Pd2Tl3 in P-3m1 by PET-OMat-S (machine-learned potential) -> lowest optical-branch frequency at the BZ center (negative for an imaginary mode) 48.67 1/cm
Ag2GeHgS4 in I-42m, #121 by hybrid DFT (HSE06) -> lowest optical-branch frequency at the BZ center (negative for an imaginary mode) 30.04 1/cm